Computed values

Q: What does r2SCAN+rVV10//rev-vdW-DF2 give for SiH4* → SiH3* + H* on Si-terminated PtSi(011) (b < a < c) with 10.1 F nm⁻² preadsorbed (supercell area of 1.58 nm²) (remark: the same calculation in rev-vdW-DF2 missed its lab check on clean surfaces' barriers; the surface itself rearranges; the layer rearranges into a lower form than its reference; an adsorbed state may be short-lived; it may split as it lands; the layer has a lower arrangement that the search missed; counts from the reactant's rearranged layer; the top may be too high, as its layer is in a higher form than the reactant's; may include a further rebuilding of the surface; the barrier may be too low, as DFT didn't follow the whole path)?
A: The activation barrier relative to the adsorbed reactant is 0.82 eV.

Task: estimate the RPBE//rev-vdW-DF2 result for the reaction Mo((CH3)3CN)2(N(CH3)2)2* → Mo((CH3)3CN)2(CH3NCH2)(N(CH3)2)* + H* on Si-terminated Mo3Si(110) (remark: the reactant is unbound in this method, so this means little).
Answer: activation barrier relative to the adsorbed reactant 0.63 eV

Q: What does optB88-vdW//rev-vdW-DF2 give for the reaction Rh(C2H4)2(acac)* → Rh(CH3C(O)CHC(CH2)O)(C2H4)2* + H* on Rh(111) precovered with 10.2 O per nm² (1.57 nm² cell, acac: acetylacetonate) (remark: the same calculation in rev-vdW-DF2 missed its lab check on clean surfaces' barriers; includes a transfer of charge that depends on the cell, and is probably overstated)?
A: The activation barrier relative to the adsorbed reactant is 1.35 eV.

Task: estimate the rev-vdW-DF2 result for the reaction CH3OH* → CH2OH* + H* on Ir(211) precovered with 1.6 (Cp) per nm² (1.82 nm² cell) (remark: this method missed its lab check on clean surfaces' barriers).
Answer: activation barrier relative to the adsorbed reactant 0.49 eV, activation energy of the reverse reaction from the separately adsorbed products 1.23 eV and transition-state energy referenced to the vapor-phase reactant -0.30 eV

Task: estimate the optB88-vdW//rev-vdW-DF2 result for the elementary step CH3I* → CH3* + I* on the Al/Cu-terminated η2-CuAl(001) surface, with cell axes ordered b < c < a (remark: the same calculation in rev-vdW-DF2 missed its lab check).
Answer: activation barrier relative to the adsorbed reactant 0.42 eV and transition-state energy referenced to the vapor-phase reactant -0.23 eV

Task: estimate the rev-vdW-DF2 result for the elementary step Si3H8* → SiH3SiHSiH3* + H* on CoSi(100) (Co/Si termination, CH2CHCH2 precoverage 3.4 nm⁻²) (supercell area of 1.17 nm²) (remark: this method missed its lab check on clean surfaces' barriers; the layer rearranges into a higher form than its reference, and a lower one may exist; it may split as it lands).
Answer: activation barrier relative to the adsorbed reactant 0.42 eV

Task: estimate the r2SCAN+rVV10//rev-vdW-DF2 result for the reaction Al(N(CH3)2)(Cp)* → Al(N(CH3)2)* + (Cp)* on Al-terminated NiAl(100) (remark: the same calculation in rev-vdW-DF2 missed its lab check; an adsorbate's ring lies on the surface, and has nearly left its metal; the saddle is mainly another motion than the bond's breaking).
Answer: activation barrier relative to the adsorbed reactant 1.14 eV

Q: What does rev-vdW-DF2 give for SiHCl3* → SiHCl2* + Cl* on the Ni-terminated (100) surface of δ-Ni2Si (b < a < c setting) with 2.9 CH2CHCH2/nm² preadsorbed (supercell area of 1.05 nm²) (remark: this method missed its lab check on clean surfaces' barriers; the layer rearranges into a higher form than its reference, and a lower one may exist; a pose with a barely broken bond is lower; an adsorbed state may be short-lived; the barrier may be too high, as the path starts above the reactants' lowest state)?
A: The activation barrier relative to the adsorbed reactant is 0.42 eV.

Q: What does optB88-vdW//rev-vdW-DF2 give for the reaction CH3OH* → CH3* + OH* on Ru(0001) precovered with 1.3 dmpd per nm² (1.59 nm² cell, dmpd: 2,4-dimethylpentadienyl) (remark: the same calculation in rev-vdW-DF2 missed its lab check on clean surfaces' barriers; a structure isn't fully relaxed)?
A: The activation barrier relative to the adsorbed reactant is 1.44 eV, the activation energy of the reverse reaction from the separately adsorbed products is 2.17 eV and the transition-state energy referenced to the vapor-phase reactant is 0.79 eV.

Task: estimate the rev-vdW-DF2 result for H2* → 2 H* on silicon-terminated tetragonal WSi2(112) precovered with 8.0 chlorine atoms per square nanometre (supercell area of 1.24 nm²) (remark: this method missed its lab check on clean surfaces' barriers; the surface itself rearranges; the layer has a lower arrangement that the search missed; may include a further rebuilding of the surface; the saddle is mainly another motion than the bond's breaking).
Answer: activation barrier relative to the adsorbed reactant 0.68 eV

Task: estimate the RPBE//rev-vdW-DF2 result for the reaction AlH3Br* → AlH2Br* + H* on Al-terminated D023-ZrAl3(110).
Answer: activation barrier relative to the adsorbed reactant 0.06 eV

Q: What does rev-vdW-DF2 give for the reaction Si2H6* → SiH3SiH2* + H* on Ni/Si-terminated NiSi(111) precovered with 1.9 (EtCp) per nm² (1.54 nm² cell) (remark: this method missed its lab check on clean surfaces' barriers)?
A: The activation barrier relative to the adsorbed reactant is 0.08 eV and the activation energy of the reverse reaction from the separately adsorbed products is 1.35 eV.

Task: estimate the r2SCAN+rVV10//rev-vdW-DF2 result for the reaction CCHCH2CHCCHCH2CO* → CCHCH2CHCCHCHCO* + H* on Pt(111) (remark: the same calculation in rev-vdW-DF2 missed its lab check).
Answer: activation barrier relative to the adsorbed reactant 0.83 eV

Task: estimate the r2SCAN+rVV10//rev-vdW-DF2 result for the reaction Ti(cyclo[CCHCHCHCH])(CH3)2(Cp)* → Ti(CH3)2(Cp)* + cyclo[CCHCHCHCH]* on Si-terminated TiSi(210) (axes b < c < a) (remark: the same calculation in rev-vdW-DF2 missed its lab check; an adsorbate's ring lies on the surface, and has nearly left its metal).
Answer: activation barrier relative to the adsorbed reactant 1.01 eV

Task: estimate the r2SCAN+rVV10//rev-vdW-DF2 result for breakdown of Hf(NH)Cl already adsorbed on Hf/N-terminated HfN(100) into HfCl* and NH* (remark: the same calculation in rev-vdW-DF2 missed its lab check).
Answer: activation barrier relative to the adsorbed reactant 2.68 eV

Q: What does rev-vdW-DF2 give for the reaction CpH* → (Cp)* + H* on Si/Ti-terminated Ti5Si3(0001) (remark: this method missed its lab check; the program warned about an electronic state)?
A: The activation barrier relative to the adsorbed reactant is 0.50 eV and the transition-state energy referenced to the vapor-phase reactant is -1.76 eV.

Q: What does optB88-vdW//rev-vdW-DF2 give for the surface reaction CH3N(ads) → CH2N(ads) + H(ads) on ScSi(010) with mixed Sc/Si termination (c < a < b) (remark: the same calculation in rev-vdW-DF2 missed its lab check)?
A: The activation barrier relative to the adsorbed reactant is 0.71 eV.

Q: What does rev-vdW-DF2 give for the reaction SiHCl3* → SiCl3* + H* on Si-terminated NbSi2(10-12) precovered with 16.3 F per nm² (1.53 nm² cell) (remark: this method missed its lab check on clean surfaces' barriers; the surface itself rearranges; the layer has a lower arrangement that the search missed; the barrier may be too high, as the path starts above the reactants' lowest state; the layer rearranges into a higher form than its reference, and a lower one may exist; may include a further rebuilding of the surface)?
A: The activation barrier relative to the adsorbed reactant is 3.43 eV.

Q: What does rev-vdW-DF2 give for Mo(C6H6)(CO)3(ads) → Mo(C6H6)(CO)2(ads) + CO(ads) on H-covered Mo(110), initial H coverage 11.4 atoms nm⁻² (supercell area of 1.75 nm²) (remark: this method missed its lab check on clean surfaces' barriers; the barrier may be too high, as the path starts above the reactants' lowest state; only an estimate, as no saddle converged)?
A: The activation barrier relative to the adsorbed reactant is 0.85 eV, the transition-state energy referenced to the vapor-phase reactant is -3.68 eV and the ΔE_a,app (covered − clean), with gas-phase reference states is 1.16 eV.

Task: estimate the rev-vdW-DF2 result for the reaction Al(CH3)2(Cp)* → Al(CH3)(Cp)* + CH3* on Al-terminated θ-CuAl2(001) (remark: this method missed its lab check; an adsorbate's ring lies on the surface, and has nearly left its metal).
Answer: activation barrier relative to the adsorbed reactant 0.16 eV

Q: What does rev-vdW-DF2 give for the decomposition of SiBrI3* into SiI3* and Br* over the Mo/Si-terminated (110) facet of MoSi2 in its tetragonal phase (remark: this method missed its lab check; the barrier may be too low, as DFT didn't follow the whole path)?
A: The activation barrier relative to the adsorbed reactant is 0.37 eV and the transition-state energy referenced to the vapor-phase reactant is -2.81 eV.

Task: estimate the RPBE//rev-vdW-DF2 result for the reaction H2* → 2 H* on Si-terminated MnP-type RhSi(011) (axes b < a < c) precovered with 15.2 H per nm² (supercell area of 1.58 nm²).
Answer: activation barrier relative to the adsorbed reactant 0.42 eV, activation energy of the reverse reaction from the separately adsorbed products 0.13 eV and ΔE_a,app (covered − clean), with gas-phase reference states 0.04 eV

Q: What does r2SCAN+rVV10//rev-vdW-DF2 give for the reaction HfCp2Cl2* → HfCp2Cl* + Cl* on Si-terminated HfSi(210) (axes b < c < a) (remark: the same calculation in rev-vdW-DF2 missed its lab check; the top lies below the separated reactants or products)?
A: The activation barrier relative to the adsorbed reactant is 0.09 eV and the transition-state energy referenced to the vapor-phase reactant is -2.00 eV.

Task: estimate the RPBE//rev-vdW-DF2 result for the reaction Sc(Me-amd)Cp2* → Sc(cyclo[CCHCHCHCH])(Me-amd)(Cp)* + H* on Al/Sc-terminated Al3Sc(111) precovered with 2.0 (Cp) per nm² (2.03 nm² cell, Me-amd: N,N'-dimethylacetamidinate) (remark: the reactant is unbound in this method, so this means little).
Answer: activation barrier relative to the adsorbed reactant 1.69 eV